Computed values

tetragonal CoCuMoNi4W (space group I4mm)
functional: PET-OMat-S (machine-learned potential)
cell volume per atom: 12.1 Å³ per atom

tetragonal GdMn2Si2 (space group I4/mmm), (1 0 0)-oriented surface, 5.8 Å thin film
functional: HSE03
magnetic moment: 2.93 μB per atom

monoclinic Al5As3InN3 (space group Cm)
functional: DFT-HSE06
calculated widest DOS gap near the Fermi level EF: 0.445 eV
calculated ε(lowest unoccupied) − ε(highest occupied): 0.445 eV

C2Hf3Sn MAX phase, bismuth replacing tin (Bi_{Sn}), substituted fraction x = 1/6
functional: DFT-HSE06
substitutional energy: 0.74 eV

hexagonal HfMn5O6 (space group P-6)
functional: r2SCAN+rVV10
remark: not the ground state
DOS near EF (about ±0.4 eV): 0.268 states/eV per atom
DOS spin polarization near EF: -87.52 %
highest spin magnetic moment among all atomic sites: 4.383 μ_B
mixing energy relative to HfO and MnO in the P-62m structure: -114.9 meV/atom

trigonal C4Si3Ta (space group P3m1)
functional: TPSS
remark: doubtful: the average over energy may be far from the value at the Fermi level itself, and can even change the other way
DOS near EF (about ±0.4 eV): 0.272 states/eV per atom

orthorhombic B2Ni5Y (space group Immm), hafnium replacing yttrium (Hf_{Y}), substituted fraction x = 1/4
functional: DFT (LDA)
DOS near EF (about ±0.4 eV): 0.531 states/eV per atom

tetragonal AgF8LiU (space group I-4m2)
functional: LDA+U+SOC
remark: doubtful: the cell and its end members may not have kept one structure
mixing energy relative to Ag2UF8 and Li2UF8 in the I4/mmm structure: 22.62 meV/atom